Calculated properties

DFT (r2SCAN) predicts that Sc4CCl5 [C2/m, monoclinic] has a volume per atom of 19.8 Å^3/atom.

r²SCAN+rVV10 gives HeAs2O3 [Fd-3m, cubic] a volume per atom of 14.6 Å^3/atom.

r²SCAN+rVV10 gives Zr2InBi2 [P4/mbm] a volume per atom of 25.1 Å^3/atom.

DFT (r2SCAN) gives LaNi4Sn2 [I4/mcm, tetragonal] a volume per atom of 16.7 Å^3/atom.

r²SCAN+rVV10 predicts that EuAl2Br8 [P2/c, monoclinic] has a volume per atom of 32.6 Å^3/atom.

DFT (r2SCAN) gives Ca2Ir3ZnAl4 [P-4m2] a volume per atom of 18.2 Å^3/atom.

r²SCAN+rVV10 gives LiMgInBr6 [P-31c] a volume per atom of 26.7 Å^3/atom.

r²SCAN+rVV10 predicts that Ga2Te2Se [Cc] has a volume per atom of 28.7 Å^3/atom.